Computed values

Q: What does LAK on r2SCAN geometries give for an O atom (bonded to 1 Ga and 2 Zn at 1.87 to 1.91 Å) in InGaZnO<sub>4</sub> in the amorphous phase (defect-free, melt-quenched sample 2) (remark: such values missed their lab check; a learned potential made the glass)?
A: The ¹⁷O quadrupole coupling constant (C_Q) is 4.36 MHz.